Simulation summary

Compound & Theory & Remark & Thermochemical threshold at 0 K [eV] \\
\hline
gas-phase ion-pair formation e⁻ + IrCp(CO)(PMe3) → IrCp(CO)⁻ + PMe3⁺ + e⁻ & B2GP-PLYP-D3(BJ)//ωB97X-D3(BJ) & not checked against measurements & 9.40 \\